{"compound": "trigonal HfSnS4", "space_group": "P3m1", "system": "Se dopant on a S site (Se_{S}) (site 2 of 4), 1 out of 16", "method": "PBE", "remark": "doubtful: it includes the strain energy of another functional's geometry", "substitution energy [eV]": 0.1}
{"compound": "trigonal Cd3S2Se", "space_group": "P3m1", "system": "Br dopant on a Se site (Br_{Se}) (site 1 of 2), 1 out of 6", "method": "PBE", "substitution energy [eV]": 0.5}
{"compound": "hexagonal MoSeTe", "space_group": "P-6m2", "system": "Sb dopant on a Te site (Sb_{Te}), 1 out of 8", "method": "PBE+D3(BJ)", "substitution energy [eV]": 1.0}
{"compound": "WSeTe", "space_group": "P-6m2", "system": "In substituting for W (next to 6 Se), 1 in 8", "method": "SevenNet-0 (machine-learned potential)", "remark": "doubtful: it includes the strain energy of another functional's geometry", "substitution energy [eV]": 1.6}
{"compound": "Bi3SbTe6", "system": "Se dopant on a Te site (Se_{Te}) (site 3 of 6) in a sheet, 1 out of 12", "method": "MACE-MPA-0 (machine-learned potential)", "substitution energy [eV]": -0.2}
{"compound": "WMoS2Te2", "space_group": "P3m1", "system": "V substituting for W, 1 in 4", "method": "LDA", "remark": "doubtful: it includes the strain energy of another functional's geometry", "substitution energy [eV]": -0.8}
{"compound": "rhombohedral Cr2S3", "space_group": "R-3", "system": "P substituting for S, 1 in 18", "method": "PBEsol", "substitution energy [eV]": 1.2}
{"compound": "cubic HfZr3N4", "space_group": "Pm-3m", "system": "C dopant on a N site (C_{N}) (next to 6 Zr), 1 out of 32", "method": "LAK", "remark": "doubtful: it includes the strain energy of another functional's geometry", "substitution energy [eV]": 1.4}